First-principles data

gaseous VCl4 (name: vanadium tetrachloride) was studied in binary-encounter-Bethe (BEB) theory on G0W0 levels//ωB97X-D3(BJ) (remark: not checked against measurements), where its peak total electron-impact ionization cross section equals 16.6 Å² and its electron energy at the peak of the ionization cross section equals 72 eV.

Within DFT-HSE06, an O vacancy near the interface of amorphous SiO2 on β-Ga2O3(-201) (6.1 Å into the β-Ga2O3 from interface 1, at a site bonded to 4 Ga) (remark: one site in one model) is found to have a net spin moment (charge state +1) of 1 μB, a shortest distance across the vacancy, Ga-Ga (charge state +1) of 3.22 Å and a largest Hirshfeld spin of one atom, on Ga (charge state +1) of 0.19 μB.

The Ru_i defect in wurtzite gallium mononitride [No. 186] (charge +1, spin 1/2, about Cs symmetry, nucleus: Ga with 4 N at 1.84 to 2.14 Å and 1 Ru at 2.28 Å, 2.28 Å from the atom with the most spin, mean of 2 alike) was studied in PBEsol on HSE06 geometries (remark: this charge is never the stable one), where its quadrupole coupling eQVzz/h of ⁶⁹Ga equals -68.3 MHz and its net spin on the atom (in its Voronoi cell) equals 0.005 electrons.

the reaction Al(acac)(CH3)2* → Al(acac)(CH3)* + CH3* on Al/Cu-terminated η2-CuAl(001) (axes b < c < a) (acac: acetylacetonate) was studied in RPBE//rev-vdW-DF2, where its activation barrier from the adsorbed reactant equals 0.38 eV and its energy of the transition state relative to the gas-phase reactant equals 0.07 eV.

The recoil ejection of H2O from the surface of reconstructed a-SiO2 surface with OH, further modified with 1.4 HCl per nm² (1.096 eV recoil of H2O as a whole along the outward surface normal, no covalent bonds to the surface, O 2.30 Å below the highest atom, 1.45 nm² cell, 0 K, single trajectory) was studied in r²SCAN molecular dynamics (remark: may be off, as the trajectory didn't conserve energy well; a learned potential made the glass), where its magnetic moment within the H2O's atomic spheres (at 128.91 fs) equals 0.00 μB and its magnetic moment within the H2O's atomic spheres (at 155.91 fs) equals 0.00 μB.

Within DFT-r2SCAN, a Ga atom (bonded to 4 O; 3.99 Å from the defect) at an O vacancy holding one H (charge +1; as H on metal; the missing O was bonded to 3 Ga; nearest metals Ga at 1.6 Å, Ga at 1.9 Å, Ga at 3.0 Å, Ga at 3.2 Å and Ga at 3.6 Å) in gallium zinc oxide (amorphous, 5 Ga per 1 Zn) (remark: not checked against measurements; a learned potential made the glass; includes a lasting rearrangement of the glass; without the cell's charged background, about 0.2 eV higher per unit of positive charge; with the core hole its sign may differ) is found to have an initial-state Ga 1s binding-energy shift (relative to its element's mean in the defect-free film) of 0.22 eV and an initial-state Ga 1s binding-energy shift (relative to the same atom without the defect) of 0.15 eV.

Within r²SCAN-D4//rev-vdW-DF2, solid Y(C17H29)2(BH4) (C17H29 has SMILES CC(C)(C)c1cc(C(C)(C)C)[c-](C(C)(C)C)c1) (molecular solid, space group: C2/c, formula units per primitive cell: 2, packing: hypothetical, from the Tm analog) (remark: the same calculation in rev-vdW-DF2 missed its lab check on differences between like compounds) is found to have a static sublimation energy (no vibrations) of 135.1 kJ/mol, a sublimation enthalpy at 298 K (estimated as the static energy minus 2RT) of 130.1 kJ/mol and a D4 dispersion part of the static sublimation energy of 104.7 kJ/mol.

wet-chemical scission of the germanium silicate model compound GeF3–OSi(OH)3 at its Ge–O linkage by HF combined with H3O⁺ in aqueous medium (associative route in 1 M pre-associated etchant with 3 extra explicit solvent waters) was studied in r²SCAN-D4/SMD//B3LYP-D4 (remark: this method missed its lab check; in ωB97M-V/SMD it lies below a neighboring minimum, so is no barrier from that side), where its Gibbs energy of the fourth transition state relative to the separated reactants (H transfer, 25 °C) equals -28.6 kJ/mol.

a shorted capacitor of wurtzite Al0.67Sc0.33N (0001) between Mo(110) electrodes (8 cation planes thick, ordered alloy with zigzag chains of the rarer cation, bcc Mo strained to fit the film, abrupt single-domain model, with Nb in place of the metal of the electrode's first plane at its top interface) was studied in LDA on r²SCAN+rVV10 geometries (remark: not checked against measurements; such voltages were far off in lab checks, mostly with the wrong sign), where its built-in voltage (top electron barrier minus bottom, at zero displacement field) equals -0.20 V.

An ordered alloy with Zn on 1 of 16 Si sites in Si [Fd-3m] (neutral Si15Zn cell of symmetry F-43m) was studied in DFT-r2SCAN (remark: good to about 1 Å³), where its volume change per Zn atom (from the pure host) equals 1.4 Å³.

gaseous NHF2 (name: difluoroamine) was studied in binary-encounter-Bethe (BEB) theory on G0W0 levels//ωB97X-D3(BJ) (remark: not checked against measurements), where its total electron-impact ionization cross section at 15 eV equals 0.118 Å², its total electron-impact ionization cross section at 20 eV equals 0.647 Å², its total electron-impact ionization cross section at 30 eV equals 2.01 Å², its total electron-impact ionization cross section at 50 eV equals 3.56 Å², its total electron-impact ionization cross section at 70 eV equals 4.23 Å² and its total electron-impact ionization cross section at 100 eV equals 4.55 Å².

Within LAK on r²SCAN geometries, Si (Fd-3m) doped with 1.56 at.% substitutional Mn (7.7×10²⁰ cm⁻³) (neutral dopants in a periodic supercell, lattice constants fixed at the undoped r2SCAN values, -43m site symmetry, without SOC) (remark: not checked against measurements; the valence band edge is ill-defined) is found to have a shift on doping of the lowest level into which the valence band edge splits (majority spin) of -0.298 eV, a spectral weight of the lowest level into which the valence band edge splits (majority spin) of 62 %, a shift on doping of the second-lowest level into which the valence band edge splits (majority spin) of 0.812 eV and a spectral weight of the second-lowest level into which the valence band edge splits (majority spin) of 35 %.

Within optB86b-vdW on r²SCAN geometries, solute Li atoms in TiSi (titanium monosilicide) [No. 62] (chemical-potential range limited by precipitation of the pure elements or by vacancies forming spontaneously, without other compounds as competing phases) (remark: not checked against measurements) is found to have an equilibrium activation energy of diffusion as an interstitial, from its most stable site (Ti-rich) of 3.68 eV and an equilibrium activation energy of diffusion as an interstitial, from its most stable site (Si-rich) of 3.81 eV.

Within DFT-r2SCAN, an O atom (bonded to 1 In and 2 Ga; 2.62 Å from the defect) at an O vacancy with one H 2.2 Å away (charge -1; as H on metal; the missing O was bonded to 2 In and 2 Ga; the metals nearest to the vacant site are In at 1.5 Å, Zn at 1.7 Å, In at 2.3 Å, Ga at 2.8 Å and Ga at 3.7 Å) in a-InGaZnO (In:Ga:Zn = 4:2:3) (remark: such values missed their lab check; a learned potential made the glass; metals trap two of the electrons, and in HSE06 such forms are almost never as stable as charge +1; the sign means little, as η is near 1) is found to have a quadrupole coupling C_Q of ¹⁷O of -4.00 MHz and a field-gradient asymmetry η of 0.93.

Within DFT-r2SCAN, a Ga atom (bonded to 5 O; 2.99 Å from the defect) at interstitial H (charge +1; as a hydroxyl; nearest metals In at 2.6 Å, In at 2.6 Å, In at 2.8 Å, Ga at 2.8 Å and Ga at 3.0 Å) in amorphous In-Ga oxide (In:Ga = 2:1) (remark: such values missed their lab check; a learned potential made the glass) is found to have a quadrupole coupling C_Q of ⁷¹Ga of 19.5 MHz and a field-gradient asymmetry η of 0.10.

Within LAK on r²SCAN geometries, an In atom (bonded to 5 O; to 6 O without the defect; 2.81 Å from the defect) at an O vacancy holding one H (charge +1; as H on metal; the missing O was bonded to 4 In; nearest metals In at 2.0 Å, In at 2.3 Å, In at 2.4 Å, In at 2.8 Å and In at 4.0 Å) in glassy In2O3 (remark: such values missed their lab check, which had only other elements; a learned potential made the glass) is found to have a quadrupole coupling C_Q of ¹¹⁵In of 309 MHz.

Within PBEsol on r²SCAN geometries, solute La atoms in W2C (tungsten hemicarbide) [No. 162] (chemical-potential range limited by precipitation of the pure elements or by vacancies forming spontaneously, without other compounds as competing phases) (remark: the same calculation in r2SCAN missed its lab check) is found to have an equilibrium activation energy of diffusion by W vacancies, from its most stable site (W-rich) of 3.99 eV and an equilibrium activation energy of diffusion by W vacancies, from its most stable site (C-rich) of 3.88 eV.

Within ωB97M-V/SMD//B3LYP-D4, the cleavage of the Sn–O bond by H3PO4 in water for the Sn(OH)3-OSn(OH)3 cluster model of SnO2 (4 additional explicit waters, etchant concentration 1 mol/L, via initial coordination of the entering group to the metal) (remark: this method missed its lab check; includes the metal's uptake of water; the metal may hold too few waters; forms with a further bridge, which can be much lower, were left out) is found to have an electronic energy of the reactant complex relative to the separated reactants of -204.2 kJ/mol, an electronic energy of the first transition state relative to the separated reactants (Sn-O forms) of -169.4 kJ/mol, an electronic energy of the intermediate relative to the separated reactants (with the bond whole and a new group other than water on the metal) of -220.1 kJ/mol and an electronic energy of the product complex relative to the separated reactants of -188.9 kJ/mol.

the aqueous reaction with reactants S(O)2(OH)(OOH) and SiH(SiH3)2(OSiH3) and products H2SO4 and SiH(SiH3)(OSiH3)2 (pure water as a continuum only, non-dissociated solutes at 1 mol/L) was studied in ωB97M-V/C-PCM//B3LYP-D4 (remark: checked against only a few measurements), where its Gibbs energy of reaction at 25 °C equals -551.5 kJ/mol.

the wet-etch step in which aqueous H2PO4⁻ breaks the Si-N bond of the SiCN cluster model Si(CH3)(OH)2-NHSiH3 (explicit solvation by 3 further H2O, 1 mol dm⁻³ etchant, by an associative mechanism) was studied in ωB97M-V/SMD//B3LYP-D4 (remark: this method missed its lab check), where its Gibbs energy of the reactant complex relative to the separated reactants (25 °C) equals 10.7 kJ/mol, its Gibbs energy of the first transition state relative to the separated reactants (Si-O forms, 25 °C) equals 64.3 kJ/mol, its Gibbs energy of the intermediate relative to the separated reactants (adduct, 25 °C) equals 17.8 kJ/mol, its Gibbs energy of the second transition state relative to the separated reactants (Si-N breaks, 25 °C) equals 21.5 kJ/mol and its Gibbs energy of the product complex relative to the separated reactants (25 °C) equals -12.0 kJ/mol.

a Pca2_1 HfO2 (111) slab in vacuum (6 cation layers) (polar c axis, 1×2 cell, 2 OH⁻ on the P+ face and 2 H⁺ on the P− face, 2 Y_Hf + 1 V_O per 90 Å² cell, Y in the outermost cation layer of the P+ face) was studied in r²SCAN+rVV10 (remark: not checked against measurements), where its mean effective coordination number of Y equals 5.95, its mean bond length of Y equals 2.310 Å, its mean Bader charge of Y equals 2.27 e, its shortest distance from Y to Y equals 7.22 Å, its shortest distance from Y to O vacancy equals 3.63 Å and its mean change in the bond vectors far from the dopants equals 0.00 Å.

An O atom (neighbours Ga at 1.92 Å (which has 5 O), In at 2.08 Å (4 O), Zn at 2.09 Å (5 O), In at 2.22 Å (6 O)) in amorphous In-Ga-Zn oxide (In:Ga:Zn = 3:1:1) (defect-free, quenched sample 8, 1 eV broadening, energy scale calibrated to ZnO's measured peak) was studied in LAK with a full core hole on r²SCAN geometries (remark: such values missed their lab check; a learned potential made the glass), where its onset of the O K-edge absorption (where the cross-section reaches 0.25 Mb) equals 531.95 eV, its centroid of the O K-edge absorption (over 528 to 548 eV) equals 538.43 eV, its peak energy of the O K-edge absorption (1st of 3 peaks) equals 535.2 eV, its peak energy of the O K-edge absorption (2nd of 3 peaks) equals 537.3 eV and its peak energy of the O K-edge absorption (3rd of 3 peaks) equals 542.3 eV.

Within DD-r²SCAN, the C_O defect in wurtzite zinc monoxide [No. 186] (N↑ − N↓ equivalent to 0 μB at q = +4 and 1 μB at q = +3) (remark: the same atoms are lower as another defect; one charge is never the lowest (negative U); an unsure charge correction; from an extrapolated curve; such barriers missed their lab check, and real ones can be far lower) is found to have a classical capture barrier from the configuration-coordinate curves (electron capture at charge +4) of 0.07 eV, a Marcus capture barrier (electron capture at charge +4) of 0.03 eV and a Marcus capture barrier (hole capture at charge +3) of 0.09 eV.

the gas-phase insertion reaction of SiCl2 with SiH(CH3)3 giving CH3Si(CH3)2SiHCl2 was studied in r²SCAN-D4//ωB97X-D3(BJ) (remark: the same calculation in ωB97M-V missed its lab check on activation energies), where its activation enthalpy at 298 K (from separated reactants, singlet path) equals 25.4 kJ/mol.